First-principles data

ordered Mg<sub>0.5</sub>Zn<sub>0.5</sub>Cl<sub>2</sub> [I4<sub>1</sub>cd, #110] was studied in r2SCAN, where its crystallographic density D<sub>x</sub> equals 2.32 g/cc, its decomposition energy ΔE<sub>d</sub> (compound minus competing phases) equals 57 meV atom⁻¹ and its cohesive energy of the solid equals 3.11 eV/atom.

FeCo<sub>2</sub>Be [Fm-3m, #225] was studied in OFR2, where its crystallographic density D<sub>x</sub> equals 7.64 g/cc and its total DOS at the Fermi energy equals 0.70 per eV per atom.